Computed values

We ran r2SCAN with semicore states on an In atom (bonded to 4 O at 2.03 to 2.12 Å) in amorphous In-Ga-Zn oxide (In:Ga:Zn = 4:2:3) (defect-free, quenched sample 3) (remark: such values missed their lab check, which had only other elements; a learned potential made the glass) and found that its ¹¹⁵In NQCC (C_Q) is 369 MHz.
We ran r2SCAN meta-GGA on an O atom (bonded to 1 In, 1 Ga and 1 Zn; 3.68 Å from the defect) at an O vacancy (charge 0; the missing O was bonded to 1 Ga and 3 Zn; nearest metals Ga at 1.5 Å, Zn at 1.5 Å, Zn at 2.6 Å, Zn at 2.7 Å and Ga at 3.6 Å) in amorphous InGaZnO4 (remark: such values missed their lab check; a learned potential made the glass) and found that its ¹⁷O QCC (C_Q) is 4.90 MHz and its EFG tensor asymmetry is 0.26.
We ran scalar-relativistic ωB97M-V on a free pair of neutral hafnium and gold atoms (lowest state found, referenced to the free atoms) (remark: not checked against measurements; lacks spin-orbit coupling, which matters here) and found that its energy relative to the separated atoms at R = 1.8 Å is 5.932 eV, its energy relative to the separated atoms at R = 2 Å is 0.635 eV and its energy relative to the separated atoms at R = 2.2 Å is -1.604 eV.
When the etch step (*Si)2(*SiBr)SiBr + H(g) → Si-H-Si, with the radical bridging the two atoms whose bond has parted (H• breaking the Si-Si back bond) on Si(100)-(2×1), with one Br on each dimer atom (1.18 nm² cell) is calculated with HSE06-D3(BJ)//r2SCAN+rVV10 with a CCSD(T) cluster correction (remark: not checked against measurements), the binding energy of the reactant on the surface before reaction (negative if bound) is -0.02 eV and the energy of reaction, separated reactants to product is -0.57 eV.
We ran HSE06 on r2SCAN geometries on a Ga atom (neighbours O at 1.81, 1.82 and 1.85 Å; nearest metal Zn at 3.08 Å; 2.2 Å from the defect) at an O vacancy (charge +1; the missing O was bonded to 2 Ga and 1 Zn; nearest metals Ga at 1.7 Å, Ga at 2.2 Å, Ga at 3.1 Å, Zn at 3.3 Å and Zn at 3.4 Å) in amorphous In-Ga-Zn oxide (In:Ga:Zn = 1:1:2) (remark: not checked against measurements; a learned potential made the glass; this method's Ga and In couplings were 30 to 70% too small in two measured radicals; the isotropic part lacks core polarization; this form is never the stable one in HSE06) and found that its ⁶⁹Ga isotropic HFC constant is 641 MHz, its ⁶⁹Ga hyperfine tensor principal component with the smallest absolute value is 601 MHz, its ⁶⁹Ga HFC tensor principal value of intermediate magnitude is 603 MHz and its principal ⁶⁹Ga hyperfine coupling constant of largest magnitude is 719 MHz.
When Ga on Ge's site in rutile GeO2 (P42/mnm) is calculated with r2SCAN with HSE06 band edges + a polaron self-interaction correction (remark: the host's gap may be too narrow; this method missed its lab check), the transition level ε(0/-1) measured from the VBM is 0.66 eV and the transition level ε(0/-1) measured down from the CBM is 3.10 eV.
We ran r2SCAN-D4/SMD//B3LYP-D4 on the Si–O bond-breaking reaction in aqueous HF2⁻ etching of SiGe oxide, modeled by the Si(OH)3-OGe(OH)3 cluster (associative pathway, 3 additional explicit waters, etchant concentration 1 mol/L) (remark: this method missed its lab check; the change with temperature is unreliable) and found that its log10 of the Eyring rate constant per bond (s⁻¹) at 80 °C and 1 M etchant is 6.1.
We ran transition-state theory with Eckart tunneling on PW6B95-D3(BJ)//ωB97X-D3(BJ) on the gas-phase ligand exchange SiH2Cl2 + SiH2Cl2 → SiHCl3 + SiH3Cl (remark: not checked against measurements) and found that its log₁₀[k∞(100 °C)/(cm³ molec⁻¹ s⁻¹)] is -37.1, its log₁₀[k∞(200 °C)/(cm³ molec⁻¹ s⁻¹)] is -32.3, its log₁₀[k∞(300 °C)/(cm³ molec⁻¹ s⁻¹)] is -29.1 and its log₁₀[k∞(400 °C)/(cm³ molec⁻¹ s⁻¹)] is -26.9.
When the gas-phase reaction AlH2(CH3CH(CH3)O) → AlH3 + CH3C(CH3)O is calculated with transition-state theory on ωB97M(2)//PBE0-D3(BJ) with Lindemann falloff (remark: the same calculation in ωB97M-V missed its lab check on main-group rates; the saddle lies below the separated products), the log₁₀ kub (s⁻¹), upper bound at T = 300 °C and p(N2) = 100 Pa is 0.7.
When a hydroxyl's O at interstitial H (charge +1) in amorphous In-Ga-Zn oxide (In:Ga:Zn = 3:1:1) is calculated with LAK with a full core hole on r2SCAN geometries (remark: such values missed their lab check; a learned potential made the glass; some sites include a lasting rearrangement of the glass), the O K-edge absorption centroid (528–548 eV, 1 eV broadening, calibrated to the measured ZnO peak, maximum over 16 sites) is 539.56 eV, the 1σ(E_centroid) for O K-edge XAS over 16 sites is 0.25 eV, the O K-edge XANES onset energy shift with respect to the same atom in the defect-free host, 16-site average is 1.96 eV, the displacement of the oxygen K-edge absorption threshold energy from the same atom's defect-free value, minimum over 16 sites is 1.02 eV, the displacement of the oxygen K-edge absorption threshold energy from the same atom's defect-free value, maximum over 16 sites is 2.47 eV and the spread (1 s.d.) of the X-ray absorption onset shift at the oxygen K edge among 16 sites is 0.43 eV.
When an O atom (bonded to 2 In and 1 Ga at 1.99 to 2.11 Å) in a-InGaZnO (In:Ga:Zn = 2:1:2) (non-defective cell, melt-quench realization 4) is calculated with LAK on r2SCAN geometries (remark: such values missed their lab check; a learned potential made the glass), the ¹⁷O QCC (C_Q) is 5.52 MHz.
When the reaction Mo(MeCp)(CO)2(NO) → C8H6MoNO3* + H* (by C-H scission; Mo(MeCp)(CO)2(NO) = dicarbonyl(methylcyclopentadienyl)(nitrosyl)molybdenum) on clean copper (111) surface (0.88 nm² supercell, gas pressure 10 Pa) is calculated with transition-state theory on rev-vdW-DF2//r2SCAN+rVV10 (remark: this method missed its lab check on sticking probabilities; a lower path may exist; assumes that the H is carried off; with estimated vibrations), the log10 of the site-normalized net reaction rate in s⁻¹ at 150 °C, with competing channels neglected is -11.1, the log10 of the site-normalized net reaction rate in s⁻¹ at 250 °C, with competing channels neglected is -9.4, the log10 of the site-normalized net reaction rate in s⁻¹ at 350 °C, with competing channels neglected is -8.1 and the log10 of the site-normalized net reaction rate in s⁻¹ at 450 °C, with competing channels neglected is -7.2.
When a surface O atom (bonded to H and Si, and to Al of the adsorbate; donating an H bond to O; 0.1 Å below the adsorbate-free surface's top heavy atom) beside the adsorbed product of the step O-AlMe2* + H → O-AlMe* + CH4 (earlier: AlMe3 monomer binds at O-H and loses Me as CH4) on (101)-oriented α-cristobalite SiO2 with a single-silanol surface concentration of 4.9 × 10¹⁴ cm⁻² (adsorbed at an areal density of 0.61/nm²) is calculated with HSE06 ΔSCF on r2SCAN+rVV10 geometries (remark: its lab check passed, but had no case like this; the product may have lower forms), the O 1s core ionization energy (relative to the vacuum level of the surface with no adsorbate, calibrated using one experimental peak) is 539.56 eV and the O 1s BE shift from the substrate signal is 1.61 eV.
We ran ωB97X-D3(BJ) on gaseous RuCl3(OH)⁻ (quartet, anion of: trichloro(hydroxo)ruthenium) and found that its smallest ruthenium–chlorine internuclear separation (central atom to ligand) is 2.281 Å, its maximum Ru–Cl distance (central atom to ligand) is 2.322 Å, its Ru-O internuclear distance is 1.903 Å, its narrowest Cl–Ru–Cl angle is 91 deg, its largest Cl–Ru–Cl bond angle is 176 deg and its θ_min(Cl–Ru–O) is 86 deg.
We ran r2SCAN-D4/SMD//B3LYP-D4 on the splitting of the silicon model compound SiH2F-SiH3 at the Si-Si bond by HF in water (associative pathway, 3 additional explicit waters, etchant concentration 1 mol/L) (remark: this method missed its lab check) and found that its G_rel of the reactant complex (RC) at 25 °C, with the infinitely separated reactants set to zero is 25.5 kJ mol⁻¹, its Gibbs free energy of the first transition state (Si-F bond formation) relative to the separated reactants at 25 °C is 24.4 kJ mol⁻¹, its ΔG(separated reactants → intermediate adduct) at 25 °C is 24.0 kJ mol⁻¹, its relative Gibbs free energy of transition state 2 at 25 °C (Si–Si bond cleavage and H transfer, separated reactants taken as zero) is 78.9 kJ mol⁻¹ and its ΔG of the product complex vs. separated reactants (25 °C) is -90.2 kJ mol⁻¹.
When N_O in a-Ga2O3 (O site, d(Ga–O) = 1.82, 1.91, 1.95 Å in the defect-free cell) is calculated with DD-PBE0 (remark: a learned potential made the glass; not checked against measurements, and a related check on crystals missed; one site in one model), the energy change on filling the oxygen vacancy from ½N2 (charge 0 before and -1 after, Fermi level at the conduction band edge, negative if favourable) is -0.85 eV and the energy change on filling the oxygen vacancy from ½N2 (charge +2 before and -1 after, Fermi level at the conduction band edge, negative if favourable) is -2.93 eV.